At the r²SCAN+SOC level, MgZnSi (space group No. 194) shows a density of states within about 0.2 eV of the Fermi level of 0.124 states/eV per atom.

According to PBEsol, rhombohedral CaUO$_{4}$ has a formation energy of -3.3 eV per atom. As measured, it has a formation enthalpy of -478.4 kcal/mol (298 K).

At the vdW-DF2 level, Pt2NiCuAl6 (space group P3m1) (on the lattice of Pt2NiAgAl6) shows a density of states within about 0.2 eV of the Fermi level of 0.200 states/eV per atom.

At the PBEsol level, TiVCr$_{2}$N$_{4}$ (space group No. 25) (remark: doubtful) shows a longest distance from Cr to its first shell of neighbours of 2.062 Å.

According to HSE06, Ag$_{2}$ScGaS$_{4}$ (space group No. 121) has a formation energy of -0.9 eV per atom.

At the PBEsol+DMFT level, Co$_{3}$Ir$_{2}$Si$_{5}$ (space group No. 12) (uniaxial strain ∥ [100]: +0.8%) shows a largest lasting moment of a d shell in the paramagnet of 0.212 μB, a largest instantaneous moment of a d shell of 1.362 μB and a mass enhancement of the quasiparticles of 1.232.

At the PBEsol level, ZnTiF6 (space group Fm-3m) shows a lowest optical phonon at the zone centre (negative if imaginary) of -44.05 cm⁻¹.

According to TM, MoMnFeZn (space group No. 216) has a computed band gap of 0.0 eV.